First-principles data

* BiSbTe3 (P21/m), sheet, 2 layers: PBE+D3(BJ) ionisation energy 4.81 eV
* ordered In0.5Ga0.5Sb (P3m1), (11-20) face, 9.1 Å thick layer: PBE+D3 ionisation energy 4.74 eV
* AlN (F-43m), (110) face, 7.7 Å thick layer: PBE ionisation energy 5.49 eV; vs measured: AlN (P63mc): ionisation energy = 9.5 eV (air-exposed epitaxial film, unchanged after sputter and anneal, synchrotron ARUPS)
* CdZnNF (P3m1), (11-20) face, 6.8 Å thick layer: PBE ionisation energy 4.89 eV